We ran r2SCAN with semicore states on an O atom (bonded to 3 In at 2.08 to 2.11 Å) in amorphous In-Ga oxide (In:Ga = 2:1) (defect-free, quenched sample 2) (remark: such values missed their lab check; a learned potential made the glass) and found that its nuclear quadrupole coupling constant C_Q of ¹⁷O is 4.18 MHz.
We ran DFT (r2SCAN) on 3C-SiC (F-43m) with In on 6.25% of the Si sites (3.0×10²¹ cm⁻³) (periodic array of neutral dopants, at the undoped r2SCAN lattice, site symmetry -43m) (remark: not checked against measurements; the moment in the relaxation may come from a coarse k-mesh) and found that its total moment μ_tot per dopant is 0.21 μB.
We ran a mean-field microkinetic model on r2SCAN+rVV10//rev-vdW-DF2 (worse than guessing on published processes) on thermal TiSi2 ALD with TiI4 in the first half-cycle and Si2H6 in the second, on the Si termination of C49-TiSi2(021) (a < c < b) (doses: 10 Pa for 2 s then 100 Pa for 10 s, with 5 s purges) (remark: this model missed its lab check; some by-products' volatility is assumed; self-limited growth) and found that its net Si atom uptake per ALD cycle at 300 °C is 0.32 atoms/nm², its net Ti atom uptake per ALD cycle at 300 °C is 0.16 atoms/nm², its net Si atom uptake per ALD cycle at 400 °C is 1.5 atoms/nm² and its net Ti atom uptake per ALD cycle at 400 °C is 0.73 atoms/nm².
When BCl3 adsorbed on pristine Si(100) with tilted dimers in a p(2×2) arrangement (lateral cell area: 1.18 nm²) is calculated with r2SCAN+rVV10, the adsorption-induced change in cell dipole moment, positive with the positive end outward is -0.59 e Å, the zero-point vibrational energy correction to E_ads is 0.00 eV and the harmonic entropy change of adsorption, ΔS_ads(250 °C, 1 bar) is -158 J/(mol K).
When an H atom (of a hydroxyl; nearest O at 1.004 and 1.61 Å; its O has Ga at 1.83 Å (which has 4 O), In at 2.16 Å (6 O)) at interstitial H (charge +1; as a hydroxyl; nearest metals Ga at 2.3 Å, Ga at 2.5 Å, Ga at 2.6 Å, In at 2.7 Å and In at 3.5 Å) in In-Ga-Zn oxide (amorphous, 2:2:1 metal atomic ratio) is calculated with DFT (r2SCAN) (remark: such values missed their lab check, which had only other elements; a learned potential made the glass; includes a lasting rearrangement of the glass), the quadrupolar coupling C_Q(²H) is 0.180 MHz and the asymmetry ηQ of the quadrupole coupling tensor is 0.09.
We ran rev-vdW-DF2//r2SCAN+rVV10 on the Br2 adsorption complex on Si0.5Ge0.5(100)-(2x1) at an hydrogen coverage of one atom per dimer atom (coverage 0.82 per nm², reacted: split into Br (on Ge) and Br (on Si), 1 Br-Br bond opened) (remark: not checked against measurements; one random arrangement of the alloy; other products may be lower) and found that its energy of reactive adsorption from the gas phase, negative for exothermic adsorption is -2.50 eV.
We ran B3LYP-D4/C-PCM on the intermediate in the aqueous cleavage of the Ge-S bond of Ge(OH)3-SGeH3 (a cluster model of sulfur-passivated germanium) by F⁻ (3 further explicit waters, etchant at 1 mol/L, associative path; at this point: adduct) and found that its r(Ge–S_leaving) is 2.247 angstrom, its germanium–fluorine distance in the new bond is 1.915 angstrom and its bond angle between the newly attached and departing groups is 93 °.
When the gas-phase reaction NbOI3 → NbOI2 + I is calculated with a collision-limit estimate on ωB97M(2)//PBE0-D3(BJ) (remark: not checked against measurements), the log₁₀ of the upper-bound high-pressure-limit rate coefficient in s⁻¹ at 200 °C is -15.4, the log₁₀ of the upper-bound high-pressure-limit rate coefficient in s⁻¹ at 300 °C is -9.7 and the log₁₀ of the upper-bound high-pressure-limit rate coefficient in s⁻¹ at 400 °C is -5.7.